Simulation summary

Q: What does HSE06 give for Zn3PI3 [Pm]?
A: The theoretical least direct gap is 3.07 eV.